Simulation summary

formula & space group & method & spectral width of the hyperbolic regime [eV] & average interband contribution to Im(ε) in the 800–2500 nm range \\
\hline
Ba3Au4Zn2 & C2/m & r2SCAN & 0.00 & 21 \\